Simulation summary

In$_{3}$AsSe$_{3}$ (space group No. 8)
functional: r2SCAN+rVV10
static dielectric constant κ: 13.3

Ta$_{2}$TiO$_{3}$ (space group No. 123)
functional: r2SCAN+U, with independent particles
extinction coefficient k of the film at 365 nm: 2.00
n (film, λ = 365 nm): 2.02